First-principles data

At the DFT-r2SCAN level, cubic TiPtCuIn in No. 216 shows a V/N of 16 Å³/atom.